crystal, symmetry, theory, result
CuSrI3, "I-4m2, no. 119", DFT-HSE06, calculated bandgap 2.3 eV
Cs2ZrSCl4, P4mm, DFT-HSE06, calculated minimum direct band gap 3.47 eV